DFT results

zirconia (P2_1/c), baddeleyite-type, a < b < c setting, β = 99°, fully relaxed uniaxial tension in the [010] direction / r²SCAN / true stress σ at a tensile strain of 1%: 2.43 GPa / true stress σ at a tensile strain of 2.5%: 6.42 GPa / true stress σ at a tensile strain of 5%: 13.3 GPa / true stress σ at a tensile strain of 7.5%: 19.7 GPa / true stress σ at a tensile strain of 8.8%: 22.3 GPa / true stress σ at a tensile strain of 10%: 24.4 GPa
near-interfacial H_i defect in the a-HfO2/single-layer WS2 heterostructure, site in a-HfO2 at 6.0 Å from interface no. 1, bound to 1 O in the +1 state and to 2 Hf in the -1 state / HSE06+D3(BJ) (remark: one site in one model; its depth differs with its charge) / net magnetic moment (spin only) in charge state +1: 0.00 μB / closest-neighbor bond length of the H atom, to O, charge state +1: 0.980 angstrom / IAO charge on the hydrogen atom (q = +1): 0.38 e